the sublimation Mn2(C4H14NSi2)4(s) → Mn2(C4H14NSi2)4(g) (C4H14NSi2 has SMILES C[SiH](C)[N-][SiH](C)C) (molecular solid crystallizing in P-1, primitive cell containing 1 formula unit) was studied in rev-vdW-DF2 (remark: this method missed its lab check on differences between like compounds; probably too high, as the crystal has no thermal expansion or disorder; the crystal's bond lengths may be wrong, to judge by measurements; a very soft mode may overstate the entropy and pressure), where its sublimation entropy ΔS_sub at 298 K and 1 bar equals 296 J/(mol K).
Within rev-vdW-DF2, solid Pb(C9H10NS2)2 (C9H10NS2 has SMILES CN(Cc1ccccc1)C(=S)[S-]) (molecular crystal, space group P2/c, 2 formula units per primitive cell) (remark: this method missed its lab check on differences between like compounds; probably too high, as the crystal has no thermal expansion or disorder) is found to have a sublimation entropy ΔS_sub at 298 K and 1 bar of 283 J/(mol K).
Within rev-vdW-DF2, the sublimation V2(OiPr)8(s) → V2(OiPr)8(g) (molecular solid crystallizing in P-1, primitive cell containing 1 formula unit) (remark: this method missed its lab check on differences between like compounds; probably too high, as the crystal has no thermal expansion or disorder) is found to have a sublimation entropy ΔS_sub at 298 K and 1 bar of 268 J/(mol K).
Within rev-vdW-DF2, FeMn2(CO)14(s) (crystal of discrete molecules packed in C2/m, 2 f.u. in the primitive cell) (remark: this method missed its lab check on differences between like compounds; probably too high, as the crystal has no thermal expansion or disorder) is found to have a sublimation entropy ΔS_sub at 298 K and 1 bar of 232 J/(mol K).